DFT results

reaction Al(Me-amd)(CH3)* → Al(Me-amd)* + CH3* on Ru(0001), Me-amd: N,N'-dimethylacetamidinate by harmonic transition-state theory on r²SCAN+rVV10//rev-vdW-DF2 (remark: the same calculation in rev-vdW-DF2 missed its lab check on barriers; no saddle, as the path falls straight to the products) => log10 of the forward rate constant in s⁻¹ (200 °C) 9.9, log10 of the forward rate constant in s⁻¹ (300 °C) 10.8, log10 of the forward rate constant in s⁻¹ (400 °C) 11.3, log10 of the backward rate constant in s⁻¹ (300 °C, per site at unit coverages) 11.8